DFT (PBEsol) predicts that the (110) surface of V3Mo (Fm-3m) (8.5 Å film) has a work function φ of 4.75 eV.
r2SCAN meta-GGA gives the TiCoAl2(11-20) surface (R3m, No. 160) (5.7 Å thick layer) a work function φ of 3.88 eV.
WC predicts that the (110) surface of In8Sn3 (C2/m) (13.0 Å film) has a work function φ of 3.80 eV.
r2SCAN+D3(BJ) predicts that a two-dimensional (2D) nanosheet of MgZnBi (C2/m, No. 12) (2L) has a work function φ of 3.99 eV.
MS-B86bl gives the (10-10) surface of Mg3La3Au2In (P-62m) (19.6 Å film) a work function φ of 2.64 eV.
r2SCAN meta-GGA gives the ThCr2Si2-type TbIr2Si2(100) surface (8.1 Å thick layer) a work function φ of 4.37 eV.
DFT (PBEsol) predicts that the D019 WIr3(10-11) surface (6.4 Å thick layer) has a work function φ of 5.05 eV.
DFT-LDA predicts that the Cr2CoC(010) surface (Pnma, No. 62) (9.7 Å thick layer) has a work function φ of 3.46 eV.
DFT (PBEsol) predicts that the IrNiSi(110) surface (F-43m, No. 216) (11.5 Å thick layer) has a work function φ of 5.07 eV.
HISS predicts that the Y2PtTe(11-20) surface (R-3m, No. 166) (10.2 Å thick layer) has a work function φ of 3.44 eV.
HSE06 hybrid DFT gives the CaMgIn(100) surface (P4/nmm, No. 129) (13.4 Å thick layer) a work function φ of 3.21 eV.
r2SCAN meta-GGA predicts that the Co2Cu2Al(001) surface (I4/mmm, No. 139) (14.2 Å thick layer) (remark: doubtful) has a work function φ of 4.42 eV.
HSE06 hybrid DFT gives the (100) surface of Ni3GeSe4 (I-42m) (10.7 Å film) a work function φ of 4.99 eV.
DFT (PBEsol) predicts that the TiAlN2(11-20) surface (R-3m, No. 166) (8.7 Å thick layer) has a work function φ of 3.91 eV.
DFT (PBEsol) predicts that the (11-20) surface of Ag3Cu2Al3 (R3m) (7.1 Å film) has a work function φ of 4.22 eV.
r2SCAN meta-GGA gives the Mo6Ag(010) surface (Fmmm, No. 69) (8.8 Å thick layer) a work function φ of 4.53 eV.
r2SCAN+SOC gives the (010) surface of Zr2Ti3N5 (Immm) (8.8 Å film) a work function φ of 2.38 eV.
DFT (PBEsol) gives a slab cut parallel to the (001) plane of CuSn2 (around 12 angstroms thick, outermost tin swapped out for antimony) (remark: doubtful) a work function φ of 4.47 eV.
r2SCAN+rVV10 gives the Zr2NiCu(010) surface (P21/m, No. 11) (4.1 Å thick layer) a work function φ of 3.97 eV.
r2SCAN meta-GGA gives a two-dimensional (2D) nanosheet of Pt3TaTeSe7 (remark: doubtful) a work function φ of 4.71 eV.
HSE06 hybrid DFT gives the Ba3Au(11-20) surface (R-3m, No. 166) (9.2 Å thick layer) a work function φ of 2.34 eV.
DFT-LDA gives the (11-20) surface of CsNa5Bi2 (P3m1) (13.6 Å film) (remark: doubtful) a work function φ of 2.75 eV.
r2SCAN+D3(BJ)-ATM predicts that the ScO(11-20) surface (R-3m, No. 166) (8.2 Å thick layer) has a work function φ of 2.71 eV.
DFT (PBEsol) predicts that the (100) surface of ScFe4As2 (P42/mnm) (10.4 Å film) has a work function φ of 4.58 eV.